First-principles data

Task: estimate the r²SCAN+rVV10 result for In (101)/PbWO4 (001).
Answer: interfacial spacing d 2.61 Å